crystal  case  theory  remark  result
polar orthorhombic (Pca21) ZrO2 with Ca on 3.12% of the cation sites and compensating vacancies on 1.56% of the O sites  (001) film, -3% biaxial strain, one Zr31CaO63 SQS  r²SCAN  not checked against measurements  mean static permittivity (at fixed strain) 23.6; static permittivity normal to the film (at fixed strain) 27.6; mean optical permittivity 4.98; static permittivity along the long axis a (at fixed strain) 19.9; static permittivity along b (at fixed strain) 23.4; static permittivity along the polar axis c (at fixed strain) 27.6
a (110) superlattice of rutile TiO2 and SnO2  2 and 1 cation planes in turn, stress-free, space group P2/m, the ideal rutile cell's axes a ≤ b, single domain at 0 K and fixed strain  PBEsol  the same calculation in r2SCAN+rVV10 missed its lab check; the rutile cell can't hold a distortion that may lower it; undoped rutile TiO2 comes out much too soft  mean static permittivity 141; static permittivity normal to the layers 36.1; static permittivity along a 29.2; static permittivity along b 27.5; static permittivity along c 366
P21/c Hf0.5Zr0.5O2 with 6.25% of the cations replaced by Ti  0 GPa, Hf15Zr15Ti2O64 quasirandom supercell, single configuration  HSE06  -  mean static permittivity (at fixed strain) 19.6; lowest principal static permittivity (at fixed strain) 16.0; middle principal static permittivity (at fixed strain) 20.1; highest principal static permittivity (at fixed strain) 22.6
monoclinic (P21/c) Hf0.5Zr0.5O2 with La on 6.25% of the cation sites and compensating vacancies on 1.56% of the O sites  clamped to the polar phase's (111) plane at 0% biaxial strain, in its own lowest orientation, one quasi-random Hf15Zr15La2O63 cell  PBEsol  not checked against measurements  mean static permittivity (at fixed strain) 21.5; static permittivity normal to the film (at fixed strain, with its long axis at about 55° to the film's normal, its twofold axis at about 55° to the film's normal and the normal within its obtuse angle) 23.1; mean optical permittivity 5.33; lowest principal static permittivity (at fixed strain) 19.3; middle principal static permittivity (at fixed strain) 21.4; highest principal static permittivity (at fixed strain) 23.7